DFT results

AsNaZn (P4/nmm, no. 129) ((001) biaxial strain, ε = +2.25%) was studied in LDA, where its E_strained − E_unstrained equals 6.837 meV atom⁻¹ and its average in-plane stress (σxx + σyy)/2 (tensile > 0) equals 2.425 GPa.

Within PBE, SnTe2 (Fd-3m) (+3% biaxial strain in the (001) plane) (remark: doubtful: it includes the strain energy of another functional's geometry) is found to have an E_strained − E_unstrained of -9.084 meV atom⁻¹.

Within PBE, MoNa2O4 (Fd-3m, no. 227) ((111) biaxial strain, ε = -1.5%) is found to have an E_strained − E_unstrained of 2.126 meV atom⁻¹ and an average in-plane stress (σxx + σyy)/2 (tensile > 0) of -1.468 GPa.

Within SevenNet-0 (machine-learned potential), ordered Hf0.25Zr0.75N (C2/m, no. 12) (+2.4% axial strain in the [010] direction) is found to have an E_strained − E_unstrained of 4.978 meV atom⁻¹ and a longitudinal stress in uniaxial tension (+) or compression (−) of 5.507 GPa.

Within PBE, CdZnS2 (P3m1) (-1.5% biaxial strain in the (0001) plane) is found to have an E_strained − E_unstrained of 3.498 meV atom⁻¹ and an average in-plane stress (σxx + σyy)/2 (tensile > 0) of -1.648 GPa.

Within SevenNet-0 (machine-learned potential), MnPtNi2 (Pmm2) (+2% biaxial strain in the (001) plane) (remark: doubtful: this method may have relaxed the cell to another structure than the given one) is found to have an E_strained − E_unstrained of 3.585 meV atom⁻¹ and an average in-plane stress (σxx + σyy)/2 (tensile > 0) of 3.942 GPa.

Ba2FeTaO6 (P4/mmm) (-1.5% uniaxial strain along [110]) was studied in CHGNet 0.3.0 (machine-learned potential) (remark: not the ground state), where its E_strained − E_unstrained equals 1.732 meV atom⁻¹ and its longitudinal stress in uniaxial tension (+) or compression (−) equals -2.654 GPa.

Within PW91, CrBiMoSb3 (Pm) (-2.4% uniaxial strain along [100]) (remark: doubtful) is found to have an E_strained − E_unstrained of 4.216 meV atom⁻¹ and a longitudinal stress in uniaxial tension (+) or compression (−) of -2.155 GPa.

Within SevenNet-0 (machine-learned potential), Gd2N3Ti (Immm, no. 71) ((100) biaxial strain, ε = +2%) is found to have an E_strained − E_unstrained of 10.18 meV atom⁻¹ and an average in-plane stress (σxx + σyy)/2 (tensile > 0) of 5.925 GPa.

Within PBEsol, Pb8Se7Te (C2/m) (+2% biaxial strain in the (100) plane) is found to have an E_strained − E_unstrained of 4.723 meV atom⁻¹ and an average in-plane stress (σxx + σyy)/2 (tensile > 0) of 1.321 GPa.

Within PET-MAD-S 1.6 (machine-learned potential), Ba2O6SnTi (P4mm, no. 99) ((001) biaxial strain, ε = -1%) is found to have an E_strained − E_unstrained of 2.742 meV atom⁻¹ and an average in-plane stress (σxx + σyy)/2 (tensile > 0) of -3.280 GPa.

Ga3AlP2As2 (Cm) (+1.5% uniaxial strain along [001]) was studied in PET-OMat-S+D3(BJ) (machine-learned potential), where its E_strained − E_unstrained equals 1.778 meV atom⁻¹ and its longitudinal stress in uniaxial tension (+) or compression (−) equals 1.755 GPa.

rutile F2Ni ((001) biaxial strain, ε = -0.8%) was studied in PET-OMat-S (machine-learned potential), where its E_strained − E_unstrained equals 0.803 meV atom⁻¹ and its average in-plane stress (σxx + σyy)/2 (tensile > 0) equals -1.409 GPa.

Within rigid-ion Morse (force field), CaO8Sc2Si2 (P-3c1, no. 165) ((0001) biaxial strain, ε = -1.6%) is found to have an E_strained − E_unstrained of 3.957 meV atom⁻¹ and an average in-plane stress (σxx + σyy)/2 (tensile > 0) of -2.661 GPa.

Within PET-OMAD-S+D3(BJ) (machine-learned potential), CaGa4O7 (C2/c, no. 15) ((001) biaxial strain, ε = -1%) is found to have an E_strained − E_unstrained of 1.568 meV atom⁻¹ and an average in-plane stress (σxx + σyy)/2 (tensile > 0) of -1.873 GPa.

spinel CdGa2O4 (Fd-3m) (+1% biaxial strain in the (001) plane) was studied in r2SCAN, where its E_strained − E_unstrained equals 1.152 meV atom⁻¹ and its average in-plane stress (σxx + σyy)/2 (tensile > 0) equals 1.535 GPa.

Within PBEsol, GeSi3 (Cmcm) (+3% uniaxial strain along [001]) is found to have an E_strained − E_unstrained of 8.317 meV atom⁻¹ and a longitudinal stress in uniaxial tension (+) or compression (−) of 4.234 GPa.

PtSiTi (Pnma, no. 62) ((100) biaxial strain, ε = -1.2%) was studied in r2SCAN, where its E_strained − E_unstrained equals 5.201 meV atom⁻¹ and its average in-plane stress (σxx + σyy)/2 (tensile > 0) equals -4.658 GPa.

Within CHGNet 0.3.0 (machine-learned potential), BaHf2O6Sr (P4/mmm, no. 123) ((110) biaxial strain, ε = +1.6%) is found to have an E_strained − E_unstrained of 6.173 meV atom⁻¹ and an average in-plane stress (σxx + σyy)/2 (tensile > 0) of 4.147 GPa.

SrIr2 (Fd-3m) (+1% biaxial strain in the (001) plane) was studied in MACE-MPA-0 (machine-learned potential), where its E_strained − E_unstrained equals 2.538 meV atom⁻¹ and its average in-plane stress (σxx + σyy)/2 (tensile > 0) equals 2.069 GPa.

A free-standing 2D crystal of ordered WSe1.5Te0.5 (-1.5% in-plane uniaxial strain perpendicular to the shortest lattice vector) was studied in PBEsol, where its E_strained − E_unstrained equals 2.850 meV atom⁻¹ and its uniaxial stress (tension positive) equals -1.833 N/m.

Ge3Si5C4 (Pm) (-1.6% biaxial strain in the (100) plane) was studied in PBE (remark: doubtful), where its E_strained − E_unstrained equals 4.039 meV atom⁻¹.

Within vdW-DF-C09, ordered Mg0.5Hg0.5Se (R3m, no. 160) ((0001) in-plane biaxial strain of +1.6%, no out-of-plane cell relaxation) is found to have an E_strained − E_unstrained of 5.189 meV atom⁻¹ and an average in-plane stress (σxx + σyy)/2 (tensile > 0) of 1.794 GPa.

InGaN2 (P3m1) (+2% biaxial strain in the (0001) plane) was studied in GFN1-xTB (tight binding), where its E_strained − E_unstrained equals 5.729 meV atom⁻¹ and its average in-plane stress (σxx + σyy)/2 (tensile > 0) equals 3.016 GPa.

wurtzite AlSb ((0001) biaxial strain, ε = +1.6%) was studied in PBEsol, where its E_strained − E_unstrained equals 5.366 meV atom⁻¹ and its average in-plane stress (σxx + σyy)/2 (tensile > 0) equals 1.819 GPa.

Within SevenNet-l3i5 (machine-learned potential), rhombohedral Sb (R-3m) (-1.5% uniaxial strain along [1-100]) is found to have an E_strained − E_unstrained of 0.871 meV atom⁻¹ and a longitudinal stress in uniaxial tension (+) or compression (−) of -0.569 GPa.

cubic BaO3Ti (Pm-3m, no. 221) (-0.5% axial strain in the [110] direction) was studied in rigid-ion Morse (force field), where its E_strained − E_unstrained equals 0.235 meV atom⁻¹ and its longitudinal stress in uniaxial tension (+) or compression (−) equals -1.177 GPa.

ordered ZnS0.625Se0.375 (P3m1, no. 156) ((0001) biaxial strain, ε = +3%) was studied in PBE+D3(BJ), where its E_strained − E_unstrained equals 15.73 meV atom⁻¹ and its average in-plane stress (σxx + σyy)/2 (tensile > 0) equals 3.907 GPa.

Within SevenNet-0 (machine-learned potential), CLaLuO (R3m, no. 160) (+3% axial strain in the [0001] direction) is found to have an E_strained − E_unstrained of 4.854 meV atom⁻¹ and a longitudinal stress in uniaxial tension (+) or compression (−) of 3.096 GPa.

Ni3N (P6322) (+1% biaxial strain in the (0001) plane) was studied in PET-OMat-S (machine-learned potential), where its E_strained − E_unstrained equals 1.438 meV atom⁻¹ and its average in-plane stress (σxx + σyy)/2 (tensile > 0) equals 2.322 GPa.

ZrTiO4 (Pmma) (-3% biaxial strain in the (001) plane) was studied in AM05, where its E_strained − E_unstrained equals 18.88 meV atom⁻¹ and its average in-plane stress (σxx + σyy)/2 (tensile > 0) equals -7.811 GPa.

Hg3Se2Te3Zn2 (R3m, no. 160) (-1.2% axial strain in the [11-20] direction) was studied in PBE, where its E_strained − E_unstrained equals 0.493 meV atom⁻¹ and its longitudinal stress in uniaxial tension (+) or compression (−) equals -0.453 GPa.